DFT results

Task: estimate the r2SCAN result for Al2 N1 Y6 (Fm-3m).
Answer: DOS within ~0.2 eV of EF 0.788 states/eV per atom

Q: What does optB86b-vdW give for a (100) slab of Ir1 O2 (ca. 9 Å thick)?
A: The DOS within ~0.2 eV of EF is 0.727 states/eV per atom.

Task: estimate the PBEsol result for a (10-10) slab of Al1 Co3 Sc2 (slab thickness of about 9 Å, indexed in the ordered cell, Co atoms nearest the surface replaced with Fe).
Answer: DOS within ~0.2 eV of EF 0.965 states/eV per atom, spin polarization near the Fermi level -8.01 % and largest local magnetic moment (spin contribution) 2.365 μB

Q: What does BEEF-vdW give for a (11-20) slab of Co1 Ir3 (R-3m) (8.0 Å thick film)?
A: The DOS within ~0.2 eV of EF is 1.338 states/eV per atom, the spin polarization near the Fermi level is -10.92 % and the largest local magnetic moment (spin contribution) is 1.841 μB.

Q: What does LDA (VWN) give for a (001) slab of C1 Hf5 N4 (I4/mmm) (11.3 Å thick film)?
A: The DOS within ~0.2 eV of EF is 0.336 states/eV per atom.

Q: What does r2SCAN give for Ba1 Bi1 Sb1 Zn1 (I4/mmm)?
A: The DOS within ~0.2 eV of EF is 0.181 states/eV per atom, the shear modulus (VRH average) is 22.11 GPa, the VRH Young's modulus is 55.74 GPa, the elastic stiffness coefficient c11 is 76.02 GPa, the elastic stiffness coefficient c12 is 31.65 GPa and the elastic stiffness coefficient c13 is 23.27 GPa.

Q: What does PBEsol give for MgPt2Al (I4/mmm)?
A: The DOS within ~0.2 eV of EF is 0.239 states/eV per atom, the mean carrier speed at the Fermi energy is 9.902 10⁵ m/s, the shear modulus (VRH average) is 67.97 GPa, the VRH Young's modulus is 180.3 GPa, the elastic stiffness coefficient c11 is 235.7 GPa and the elastic stiffness coefficient c12 is 140.2 GPa.

Q: What does WC give for a (110) slab of Ca2 Ga6 Zn1 (C2/m) (20.1 Å thick film)?
A: The DOS within ~0.2 eV of EF is 0.349 states/eV per atom.